Task: estimate the PBEsol result for InWO<sub>3</sub> in Pm-3m, No. 221 (started as R3c).
Answer: E<sub>f</sub> -1.6 eV/atom

Task: estimate the rVV10 result for ZnSn<sub>3</sub>O<sub>4</sub> in P4mm, No. 99.
Answer: E<sub>f</sub> -1.3 eV/atom

Q: What does PBE give for HfTiNb2N4 in P2/m?
A: The E<sub>f</sub> is -1.4 eV/atom.

Q: What does PBE+U give for K<sub>5</sub>MnF<sub>9</sub> in Pmc2<sub>1</sub>, No. 26?
A: The E<sub>f</sub> is -2.9 eV/atom.

Task: estimate the PBE result for palladium monoselenide (PdSe) in P6<sub>3</sub>/mmc, No. 194 (remark: doubtful: it includes the strain energy of another functional's geometry).
Answer: E<sub>f</sub> -0.2 eV/atom

Task: estimate the PET-OMat-S (machine-learned potential) result for Hf<sub>2</sub>Zr<sub>3</sub>Pb in P-6m2, No. 187.
Answer: E<sub>f</sub> 0.0 eV/atom

Task: estimate the MACE-MPA-0 (machine-learned potential) result for HfSn<sub>3</sub>Se<sub>8</sub> in R-3m, No. 166.
Answer: E<sub>f</sub> -0.6 eV/atom

Task: estimate the PET-OMAD-S (machine-learned potential) result for ordered Hf<sub>0.25</sub>Zr<sub>0.75</sub>Si in Pmm2, No. 25.
Answer: E<sub>f</sub> -0.6 eV/atom

Q: What does PBE give for Rb<sub>4</sub>MnBi<sub>2</sub> in C222<sub>1</sub>, No. 20?
A: The E<sub>f</sub> is -0.1 eV/atom.

Task: estimate the AM05 result for Ba2ZrTiO6 in P4mm.
Answer: E<sub>f</sub> -3.4 eV/atom

Task: estimate the PET-OMat-S (machine-learned potential) result for Ga<sub>2</sub>InAsSb<sub>2</sub> in Imm2, No. 44.
Answer: E<sub>f</sub> -0.2 eV/atom

Task: estimate the SevenNet-0 (machine-learned potential) result for RbLiMgF<sub>4</sub> in P4/mmm, No. 123.
Answer: E<sub>f</sub> -3.0 eV/atom

Q: What does PBE give for ScSbSeTe<sub>2</sub> in Imm2, No. 44 (remark: doubtful: it includes the strain energy of another functional's geometry)?
A: The E<sub>f</sub> is -0.5 eV/atom.

Q: What does PBEsol give for cubic lead difluoride (started as Aea2)?
A: The E<sub>f</sub> is -2.4 eV/atom.
When it is measured, the formation enthalpy is -675.99 kJ/mol (β, 298.15 K).

Task: estimate the PET-OMAD-S (machine-learned potential) result for InAuS<sub>3</sub> in C2/c, No. 15.
Answer: E<sub>f</sub> -0.3 eV/atom

Task: estimate the LDA result for TaWTe<sub>4</sub> in P-6m2, No. 187.
Answer: E<sub>f</sub> -0.2 eV/atom

Q: What does r²SCAN give for ordered Hf<sub>0.5</sub>Zr<sub>0.5</sub>O<sub>2</sub> in P-4m2, No. 115 (remark: doubtful: it includes the strain energy of another functional's geometry)?
A: The E<sub>f</sub> is -3.8 eV/atom.

Task: estimate the LDA result for CaZrBi2 in R-3m.
Answer: E<sub>f</sub> -0.7 eV/atom

Task: estimate the PBEsol result for Mg5ZnS5Se in P2.
Answer: E<sub>f</sub> -1.3 eV/atom

Task: estimate the PBE result for SrSnS<sub>3</sub> in R3m, No. 160.
Answer: E<sub>f</sub> -0.7 eV/atom

Q: What does PBE give for Ag<sub>2</sub>CuSn in Pmm2, No. 25?
A: The E<sub>f</sub> is 0.0 eV/atom.

Task: estimate the PBE result for ordered Si<sub>2.5</sub>Ge<sub>0.5</sub>C<sub>2</sub> in R3m, No. 160 (remark: doubtful: it includes the strain energy of another functional's geometry).
Answer: E<sub>f</sub> 0.0 eV/atom

Task: estimate the PBE+U result for Ba<sub>4</sub>MnFeO<sub>6</sub> in Cc, No. 9.
Answer: E<sub>f</sub> -2.5 eV/atom

Task: estimate the PBEsol result for ScGa3O6 in Cm.
Answer: E<sub>f</sub> -2.3 eV/atom